First-principles data

DFT (r2SCAN) predicts that MgTaMn4 (F-43m) has a Ta quadrupolar coupling magnitude of 467 MHz, a highest Ta NQR frequency of 100 MHz, a principal EFG component Vzz at the Mn site of -3.33 ×10²¹ V/m², an EFG asymmetry parameter η at the Mn site of 0.59, a Mn quadrupolar coupling magnitude of 26.6 MHz and a highest Mn NQR frequency of 7.52 MHz.